Simulation summary

## elementary step Ni(CO)₃* → Ni(CO)₂* + CO* on NiSi(111) with mixed Ni/Si termination
harmonic transition-state theory on rev-vdW-DF2 results
remark: this method missed its lab check on barriers
200 °C forward rate constant, log10(k/s⁻¹): 12.5
300 °C forward rate constant, log10(k/s⁻¹): 12.5
400 °C forward rate constant, log10(k/s⁻¹): 12.5
log10(k_rev/s⁻¹) at 300 °C, per site at unit coverages: 9.1